DD-RSH-CAM predicts that boron at the oxygen position (B_O) in O3W (space group P2_1/c) (on the 4e site with 2 W neighbours at a mean 1.91 Å) (remark: a lower state may be missing; a less sure level; may be too shallow; an unsure finite-size correction) has a (4+/5+) level relative to the valence band maximum of 3.19 eV and a (4+/5+) level's depth below the conduction band minimum of 0.68 eV.
transition-state theory on ωB97M-V//r2SCAN+rVV10 gives HfCl4 adsorbed on a full inhibitor layer of ethanethiol (bound by EtSH + OH* → C2H5S* + H2O; 3.3 per nm²) on amorphous HfO2 with 6.7 OH per 100 Å² of surface (1.19 nm² cell) (remark: not checked against measurements; one patch of a glass that a learned potential made; with estimated vibrations) an Arrhenius activation energy Ea,des for desorption of the intact molecule, T = 250 °C of 1.61 eV, a log10(k_des/s⁻¹) for molecular desorption at 150 °C of -0.9, a log10(k_des/s⁻¹) for molecular desorption at 250 °C of 2.7 and a log10(k_des/s⁻¹) for molecular desorption at 350 °C of 5.2.
ωB97M-V/SMD//B3LYP-D4 predicts that the aqueous cleavage of the Si-C bond of Si(OH)3-CH2OH (a cluster model of a low-k film, as made or after a plasma) by HF (3 further explicit waters, etchant at 1 mol/L, an alternative to the lowest path found, associative path) (remark: this method missed its lab check) has an activation free energy at 25 °C (largest rise from the reactants or any earlier minimum) of 157.6 kJ mol⁻¹.
hybrid DFT (HSE06) predicts that carbon at the oxygen position (C_O) in MgO (charge +2, spin 1, about C2v symmetry, nucleus: Mg with 5 O at 1.90 to 2.16 Å and 1 C at 2.10 Å, 2.1 Å from the atom with the most spin, mean of 2 alike) (remark: this charge is never the stable one; the isotropic part lacks core polarization) has a ²⁵Mg isotropic hyperfine coupling constant of 1.00 MHz and a b(²⁵Mg) = (A∥ − a)/2 of -0.81 MHz.